Crystal	Space group	System	Functional	Result	measured
Zr3Mn4Si4	Immm, #71	spin-restricted	r²SCAN	mass per unit volume 6.31 g/cm³; cohesive energy of the solid 4.90 eV atom⁻¹; density of states at the Fermi level 0.711 per eV per atom	-
wurtzite InN	P63mc	-	r²SCAN	mass per unit volume 6.86 g/cm³; cohesive energy of the solid 3.69 eV atom⁻¹	density = 6.88 g/cm³ (hexagonal, 298 K), cohesive energy = 3.86 eV per atom (heats of formation)
Hf5B6	Cmmm, #65	-	r²SCAN	mass per unit volume 11.97 g/cm³; E_hull (compound itself excluded from the hull) 17 meV per atom; cohesive energy of the solid 7.13 eV atom⁻¹; density of states at the Fermi level 0.31 per eV per atom	-
Hg24Cd7MoSe32	Cm, #8	-	r2SCAN+rVV10	mass per unit volume 7.39 g/cm³; E_hull (compound itself excluded from the hull) 70 meV per atom; cohesive energy of the solid 2.18 eV atom⁻¹; density of states at the Fermi level 0.05 per eV per atom	-